Calculated properties

Nb6IrRh in Pm-3 was studied in DFT (PBEsol), where its polycrystalline longitudinal sound velocity equals 5.846 km s⁻¹, its polycrystalline shear wave velocity equals 3.071 km s⁻¹ and its Debye temperature from elastic constants equals 400.4 K.
Within DFT (PBEsol), Pd2PtTe3Se3 in R3 is found to have a polycrystalline longitudinal sound velocity of 3.625 km s⁻¹, a polycrystalline shear wave velocity of 1.904 km s⁻¹ and a Debye temperature from elastic constants of 227.7 K.
Within DFT (PBEsol), Mg6NbV2Pb3 in C2/m is found to have a polycrystalline longitudinal sound velocity of 4.126 km s⁻¹, a polycrystalline shear wave velocity of 2.361 km s⁻¹ and a Debye temperature from elastic constants of 287.8 K.
Within DFT (PBEsol), CoAg4Sn in C2/m is found to have a polycrystalline longitudinal sound velocity of 3.890 km s⁻¹, a polycrystalline shear wave velocity of 1.669 km s⁻¹ and a Debye temperature from elastic constants of 220.4 K.
BaAgZn2Ga in Imm2 was studied in DFT (PBEsol), where its polycrystalline longitudinal sound velocity equals 3.395 km s⁻¹, its polycrystalline shear wave velocity equals 1.612 km s⁻¹ and its Debye temperature from elastic constants equals 193.3 K.
Within DFT (PBEsol), Ga4AsP3 in Cm is found to have a polycrystalline longitudinal sound velocity of 5.731 km s⁻¹, a polycrystalline shear wave velocity of 3.339 km s⁻¹ and a Debye temperature from elastic constants of 401.7 K.
Y2IrNi3 in R-3m was studied in DFT (PBEsol), where its polycrystalline longitudinal sound velocity equals 4.863 km s⁻¹, its polycrystalline shear wave velocity equals 2.432 km s⁻¹ and its Debye temperature from elastic constants equals 326.4 K.
TiTaCr4 in F-43m was studied in MACE-MPA-0 (machine-learned potential), where its polycrystalline longitudinal sound velocity equals 5.587 km s⁻¹, its polycrystalline shear wave velocity equals 2.628 km s⁻¹ and its Debye temperature from elastic constants equals 367.5 K.
LuSc3In4 in I4/mmm was studied in HSE06 hybrid DFT, where its polycrystalline longitudinal sound velocity equals 4.251 km s⁻¹, its polycrystalline shear wave velocity equals 2.446 km s⁻¹ and its Debye temperature from elastic constants equals 284.2 K.
Within PET-OMat-S (machine-learned potential), Mg6HfO8 in Fm-3m is found to have a polycrystalline longitudinal sound velocity of 7.188 km s⁻¹, a polycrystalline shear wave velocity of 4.290 km s⁻¹ and a Debye temperature from elastic constants of 639.5 K.
Within EAM (force field), TiCuAl6 in Fm-3m is found to have a polycrystalline longitudinal sound velocity of 6.005 km s⁻¹, a polycrystalline shear wave velocity of 3.088 km s⁻¹ and a Debye temperature from elastic constants of 406.2 K.
Within DFT (PBEsol), TaIrCoNi in I-4m2 is found to have a polycrystalline longitudinal sound velocity of 5.175 km s⁻¹, a polycrystalline shear wave velocity of 2.636 km s⁻¹ and a Debye temperature from elastic constants of 374.2 K.